| Crystal | Symmetry | Method | Remark | Heat of formation [eV per atom] | expt. |
|---|---|---|---|---|---|
| Sc3ZrO6 | P21/m, no. 11 | MACE-MPA-0 (machine-learned potential) | - | -3.51 | - |
| TaIrO4 | C2/m | LDA | doubtful: it includes the strain energy of another functional's geometry | -2.10 | - |
| KNa2VO4 | I-42m, no. 121 | PBEsol | - | -2.19 | - |
| BaIrAs2 | Cmcm, no. 63 | r2SCAN | - | -0.85 | - |
| MgAg2SnTe4 | I-42m, no. 121 | LDA | doubtful: it includes the strain energy of another functional's geometry | -0.18 | - |
| Y2AlIr3 | R-3m | WC | doubtful: it includes the strain energy of another functional's geometry | -0.90 | - |
| CdSnO3 | P21/m | MACE-MPA-0 (machine-learned potential) | - | -1.52 | - |
| Ag7Cu2 | P-3m1 | SevenNet-l3i5 (machine-learned potential) | - | 0.05 | - |
| Sr3CaHf4Sb8 | R-3m, no. 166 | PET-OMat-S (machine-learned potential) | - | -0.71 | - |
| Cd2Hg2SiGeSe8 | C2 | LDA | doubtful: it includes the strain energy of another functional's geometry | -0.34 | - |
| Sr3AlO | Pm-3m, no. 221 | r2SCAN+rVV10 | - | -1.31 | - |
| CaWO4 | I41/a, no. 88 | HSE06 | - | -2.67 | formation enthalpy -1623 kJ/mol (298 K) |
| AgAs2 | P21/c | HSE06 | doubtful: it includes the strain energy of another functional's geometry | 0.00 | - |
| Mg3Ag4Al | I4/mmm, no. 139 | r2SCAN | - | -0.19 | - |
| RuIr2Cu2Al4 | I-4m2, no. 119 | PBEsol | - | 0.00 | - |
| MgTiNi | P4/nmm, no. 129 | HSE06 | doubtful: it includes the strain energy of another functional's geometry | -0.24 | - |
| La2C2N4ClF | Pm, no. 6 | AM05 | - | -1.57 | - |
| MoNi2Cu | P4/mmm | r2SCAN-L | doubtful: it includes the strain energy of another functional's geometry | 0.01 | - |
| Fe7Ga3 | C2/m, no. 12 | r2SCAN | - | -0.11 | - |
| SrPtSb2 | Cmcm | BEEF-vdW | doubtful: it includes the strain energy of another functional's geometry | -0.69 | - |
| Au2Ag12In5 | C2/m, no. 12 | optPBE-vdW | doubtful: it includes the strain energy of another functional's geometry | 0.04 | - |
| tetragonal SrHfO3 | I4/mcm | r2SCAN | - | -3.75 | SrHfO3 (monoclinic): formation enthalpy -1827 kJ/mol |
| Cd3HgMg4S2Se6 | Cm | PET-OMAD-S (machine-learned potential) | - | -0.86 | - |
| Fe5Ga | Cmmm, no. 65 | PBEsol | - | -0.07 | - |